r2SCAN+rVV10 predicts that Tl2PmP2S7 (#12) has an effective hole mass parallel to b of 0.53 m_0, a hole effective mass at 2° from the normal to the bc plane of 2.1 m_0 and an effective mass of holes at 2° to the c-axis of 6.7 m_0. DFT-r2SCAN gives Ag2MgScF7 (#44) an effective mass of holes in the c direction of 13 m_0, an a-axis hole effective mass of 19 m_0 and an effective hole mass parallel to b of 39 m_0. DFT-r2SCAN gives K4Cu3(HAsO4)2(AsO4)2 (#14) a m*h (5° off [10−1]) of 29 m_0, a m*h (7° off [101]) of 38 m_0 and an effective hole mass parallel to b of 49 m_0. r2SCAN+U predicts that CsNiScF6 (#74) has an a-axis hole effective mass of 1.9 m_0. r2SCAN+rVV10 predicts that FrRb4Br5 (#71) has an effective hole mass parallel to b of 0.42 m_0 and an a-axis hole effective mass of 42 m_0. DFT-r2SCAN predicts that Np3S5 (#62) has an effective hole mass parallel to b of 0.75 m_0 and an effective mass of holes in the c direction of 11 m_0. r2SCAN+rVV10 predicts that ZnGa2Te2S2 (C2) has an a-axis hole effective mass of 0.14 m_0, an effective hole mass parallel to b of 1.3 m_0 and a hole effective mass perpendicular to the ab plane of 9.3 m_0. r2SCAN+rVV10 gives RbGdSe2 (#194) a hole effective mass in the ab plane of 0.66 m_0. r2SCAN+rVV10 gives CsHBr2 (#140) a hole effective mass in the ab plane of 1.2 m_0 and an effective mass of holes in the c direction of 15 m_0. DFT-r2SCAN gives NaInSe2 (#166) a hole effective mass in the ab plane of 0.52 m_0 and an effective mass of holes in the c direction of 4.5 m_0. DFT-r2SCAN predicts that CrVO4-type indium phosphate has an a-axis hole effective mass of 2.1 m_0, an effective hole mass parallel to b of 4.9 m_0 and an effective mass of holes in the c direction of 17 m_0. r2SCAN+U predicts that Li3Cr3GeO8 (#166) has a hole effective mass in the ab plane of 4.6 m_0 and an effective mass of holes in the c direction of 8.5 m_0.